{"formula": "BCGa2Nb4", "sg": "P312, no. 149", "xc": "PET-OMAD-S (machine-learned potential)", "Hill-averaged shear modulus GH [GPa]": 94.88, "Hill-averaged Young's modulus [GPa]": 237.8, "highest Γ-point phonon frequency of the simulation cell [cm^-1]": 683.3, "total energy with respect to the P-31m-ordered phase [meV/atom]": -0.249, "Voigt-Reuss-Hill Poisson ratio ν_VRH": 0.253, "isotropic aggregate VP [km s⁻¹]": 6.132}
{"formula": "Fe2Si", "sg": "P-3m1, no. 164", "xc": "OFR2", "net magnetic moment μ [μ_B/atom]": 0.7}
{"formula": "Mo3Al2", "sg": "P4/mbm", "case": "at 10 GPa", "xc": "r²SCAN", "remark": "doubtful: two programs disagree under PBEsol", "k at 589 nm": 2.287}
{"formula": "Cd4S5Zn", "sg": "R3m, no. 160", "case": "(0001) biaxial strain, ε = +1.6%", "xc": "Stillinger-Weber (force field)", "cell volume per atom [Å³/atom]": 24}